| crystal | space group | system | theory | remark | result |
|---|---|---|---|---|---|
| bilayer of α-In2Se3-type In2S3 (fourfold side down) in AbBcA CaAbC stacking | - | stacking listed bottom to top, anions in uppercase | r²SCAN+rVV10 | not checked against measurements; rough, as the gap is nearly or fully closed; a layer's own planes slip at some shifts, so it may keep its form only by symmetry | valence band edge relative to the vacuum level above the top surface (at 0.25 of the distance from Γ to M) -7.409 eV; layer-resolved VBM weight (layer 1, numbered bottom to top) 0.00 %; layer-resolved VBM weight (layer 2, numbered bottom to top) 100 %; conduction band minimum at Γ relative to the top vacuum level -7.308 eV; projected weight of the lowest-energy conduction band state on layer 1 from the bottom 96 %; projected weight of the lowest-energy conduction band state on layer 2 from the bottom 4 % |
| amorphous mixed oxide of indium, gallium and zinc in the atomic proportions 2:1:2 | - | O atom (neighbours Ga at 1.81 Å (which has 5 O), Ga at 1.83 Å (3 O), Zn at 2.04 Å (5 O); 2.73 Å from the defect) at an O vacancy (charge +1; the missing O was bonded to 1 In and 2 Ga; nearest metals Ga at 1.6 Å, Ga at 2.0 Å, In at 2.5 Å, Zn at 3.4 Å and Zn at 3.5 Å) | LAK on r²SCAN geometries | not checked against measurements; a learned potential made the glass; the structure isn't a minimum in HSE06; it may ionize in a larger cell; this form is never the stable one in HSE06 | ¹⁷O a_iso -51.7 MHz; principal ¹⁷O hyperfine coupling constant of smallest magnitude -41.1 MHz; ¹⁷O hyperfine tensor eigenvalue of second-largest magnitude -41.4 MHz; principal value of A(¹⁷O) with the largest magnitude -72.6 MHz |
| the gas-phase ion-pair formation e⁻ + SiH2(NiPr2) → SiH2⁻ + NiPr2⁺ (rearranged) + e⁻ | - | - | PBE0-D3(BJ)//ωB97X-D3(BJ) | not checked against measurements | 0 K thermochemical threshold energy 6.94 eV |
| one Ru atom on free-standing monolayer 1H-MoS2 with two S vacancies, one in each face and as close as they can be, at 2% biaxial tension | - | where it lands, in a periodic sheet of 79 atoms | r²SCAN+rVV10 | - | highest occupied molecular orbital (HOMO) energy with respect to the vacuum on the atom's side of the sheet -5.43 eV; E_LUMO vs. vacuum level on the side with the atom -4.75 eV |
| InGaZnO₄ | P2/m, #10 | Fe_Ga, Ga and Zn ordered in rows, charge 0, spin 5/2, about Cs symmetry, nucleus: Fe with 5 O at 1.89 to 2.17 Å, part of the defect and with the most spin | r²SCAN on HSE06 geometries | - | spin density integrated over the atom's Voronoi cell 4.130 electrons |
| W(CO)₆ on a free-standing MoS₂ monolayer | - | molecularly adsorbed at 0.72 per nm² | r²SCAN+rVV10 | not checked against measurements | adsorption energy, negative when adsorption is favourable -0.37 eV |
| lone lead atom on a free-standing one-layer 1H-MoS₂ membrane with a top-side S vacancy dimer | - | transition state for permeation through the layer | r²SCAN+rVV10 | - | E_def of the sheet 7.05 eV |
| bare (0001)-oriented ruthenium surface | - | surface Ru atom (bonded to 9 Ru, and to N and Zr of the adsorbate; 0.2 Å above the adsorbate-free surface's top heavy atom) beside intact adsorbed Zr(NMe2)4, θ = 0.99 nm⁻² | r²SCAN+rVV10 | - | min. Ru-Ru bond distance 2.63 Å; largest bond length d(Ru–Ru) 2.88 Å; Ru–N(ads) bond length 2.23 Å; Ru–Zr(ads) bond length 2.86 Å |
| amorphous mixed oxide of indium, gallium and zinc in the atomic proportions 2:2:1 | - | O atom (bonded to 2 In and 1 Ga; 2.99 Å from the defect) at interstitial H (charge -1; as H on metal; nearest metals Ga at 1.8 Å, Zn at 1.9 Å, In at 2.0 Å, Ga at 3.3 Å and Zn at 3.7 Å) | DFT-r2SCAN | such values missed their lab check; a learned potential made the glass; usually not the lowest form at this charge | ¹⁷O C_Q 4.84 MHz; quadrupolar asymmetry parameter ηQ 0.75 |
| free-standing (110) slab of tetragonal (P42/nmc) ZrO₂ with 6 cation layers | - | hkl in the 3.6 × 3.6 × 5.2 Å cell setting, 1 HF/26 Å² adsorbed on each face | one-shot HSE06 on r²SCAN+rVV10 orbitals and geometries | not checked against measurements | bulk energy difference ΔE, parent phase minus monoclinic (P21/c) phase 96.6 meV per cation |
| (101)-oriented α-cristobalite SiO₂ with a single-silanol surface concentration of 4.9 × 10¹⁴ cm⁻² | - | N atom (in C7H20HfN3; bonded to H, C and Hf; accepting an H bond from O) of the adsorbed product of the step O-Hf(NEtMe)3* + MeNH2 → O-Hf(NHMe)(NEtMe)2* + HNEtMe (earlier: Hf(NEtMe)4 binds at O-H and loses NEtMe as HNEtMe), θ = 0.61 nm⁻² | r²SCAN ΔSCF on r²SCAN+rVV10 geometries | its lab check passed, but had no case like this; the product may have lower forms | N 1s BE (vs. E_vac of the adsorbate-free surface, one-point calibration to experiment) 403.31 eV |
| fluorosilicate glass (SiOF) with 7% F (modelled as Si36F8O68) | - | one NO molecule, at one cell's bottleneck, in a ring of 9 Si and 9 O atoms, centred 1.58 Å from the nearest atom of the undisturbed glass, closest contact N to F 2.38 Å | PBE0-D3(BJ) on r²SCAN+rVV10 geometries | not checked against measurements; the glass is a bond-switching model; the search can miss sites where the gas takes an electron or reacts; a lower path may be missing | Ea for permeation (highest transition state on the easiest route through the glass vs. the free gas) 0.77 eV; ETS − E_min for diffusion (TS: highest point of the easiest path through the glass, min: lowest-energy site) 1.06 eV |
| amorphous mixed oxide of indium, gallium and zinc in the atomic proportions 3:1:1 | - | O atom (bonded to 1 In, 1 Ga and 2 Zn at 1.95 to 2.13 Å), defect-free quenched configuration #2 | HSE06 on r²SCAN geometries | such values missed their lab check; a learned potential made the glass | ¹⁷O C_Q 3.39 MHz |
| CH2 adsorbed on amorphous Al2O3 with 7.2 OH per nm² | - | coverage 0.90 per nm², reacted: CH3 (with H from the surface, on O) | rev-vdW-DF2//r²SCAN+rVV10 | not checked against measurements; one small patch, and a learned potential made the glass; the surface is metastable, as it has a lower form; other products may be lower | reactive adsorption energy relative to the gas-phase molecule (negative = exothermic) -4.11 eV |
| perovskite (SrTiO₃)_4 cell with In occupying 1 and Nb occupying 1 of the Ti positions | - | lowest-energy configuration found, zero stress, space group P1, pseudocubic axes with a ≤ b ≤ c | DFT (LDA) | not checked against measurements | a 3.914 Å; b-axis lattice constant 3.927 Å; unit-cell dimension c 3.960 Å; V per formula unit 60.87 Å^3; mean bridging-anion bond angle between neighbouring octahedra 163.8 °; largest absolute difference between a cell angle and 90° 0.3 ° |
| monoclinic HfO2 | P21/c | interstitial Ta, charge +2, spin 1/2, about C1 symmetry, nucleus: O with 3 Hf at 2.11 to 2.32 Å and 1 Ta at 2.19 Å, 2.19 Å from the atom with the most spin | r²SCAN on HSE06 geometries | - | spin density integrated over the atom's Voronoi cell 0.035 electrons |
| amorphous HfOF2 | - | reaction Hf* + 4 F* + HCl(g) → Hf vacancy + HfF3Cl(g) + HF(g) at a top Hf atom (originally bonded to 6 F), 1.39 nm² cell | HSE06-D3(BJ)//r²SCAN+rVV10 | r2SCAN+rVV10 missed its lab check on which materials etch; one site of one small amorphous model | energy change of the overall reaction per etched atom 2.67 eV |
| H-terminated Si(100)-(2×1), one H per surface dimer atom | - | reaction BuSH → SBu* + H* (by S-H scission, opening one of the surface's Si-Si bonds; BuSH = butanethiol), 1.18 nm² of surface per supercell | rev-vdW-DF2//r²SCAN+rVV10 | not checked against measurements | energy of the adsorbed products relative to the separated reactants -0.83 eV |
| MgO | - | B_Mg, q = -1, B displaced from the lattice site after relaxation | DFT-r2SCAN | - | B off-centering distance d_off 0.67 Å |
| SiHMe3 adsorbed on bare W(110) | - | coverage 0.88 per nm², reacted: split into SiC3H9 (on W) and H (on W), 1 Si-H bond opened | vdW-DF2 | the same calculation in r2SCAN+rVV10 missed its lab check; other products may be lower | reactive adsorption energy relative to the gas-phase molecule (negative = exothermic) -0.78 eV |
| gas-phase reaction Si(OCH3)3(CH2CH2CH3) + cyclo[OSiH2OSiH2OSiH2] → Si(OCH3)2(CH2CH2CH3)(OSiH2OSiH2OSiH2OCH3) | - | second reactant: a molecular model of a siloxane ring of three Si; surface modeled: silica | PBE0-D3(BJ)//ωB97X-D3(BJ) | not checked against measurements; a lower saddle may exist | TS enthalpy at 298 K relative to separated reactants (singlet pathway, step 1 of 2) 32.8 kJ/mol |
| Si0.5Ge0.5(100)-(2×1), with one F on each dimer atom | - | etch step (*Ge)(*Si)SiF2 + HF(g) → (*Si)SiF3 + *GeH (HF breaking the Si-Ge back bond; once the site has reacted with 1 F2), at a site where one Si atom starts bonded to F at 1.59, F at 1.59, Si at 2.34, Ge at 2.38 Å, 1.22 nm² cell | RPBE//r²SCAN+rVV10 | r2SCAN+rVV10 missed its lab check on barriers; one random arrangement of the alloy | intrinsic activation energy (relative to the adsorbed reactant) 1.44 eV; transition-state energy vs. reactants at infinite separation 1.36 eV; Ea,rev 1.80 eV |
| the gas-phase reaction AuMe3(C2Me2) → AuMe3 + butyne | - | C2Me2: 2-butyne, butyne: 2-butyne | PBE0-D3(BJ) | this method missed its lab check | bond dissociation enthalpy, ΔH_298 86.4 kJ/mol; entropy change of the reaction at 298 K and 1 bar 170 J/(mol K) |
| Σ5 (310) symmetric tilt grain boundary about the [001] axis in L12 Al₃Sc, with Al substituting for Sc | - | 0.95 at/nm² of solute | r²SCAN + Landauer transport | this method missed its lab check on pure metals' clean boundaries; may not be converged | solute-induced increase in specific grain boundary resistance -0.080 fΩ m²; AR 1.71 fΩ m²; 1 − T̄ (T̄ = mean electron transmission probability) 49.7 %; areal Landauer conductance 0.2910 ×10¹⁵ S/m² |